* Sn3Te4 [Pm-3m]: r2SCAN+rVV10 theoretical density 6.31 g cm⁻³, ΔE vs. competing phases 154 meV atom⁻¹, atomization energy per atom 3.01 eV atom⁻¹, density of states at the Fermi level 0.97 per eV per atom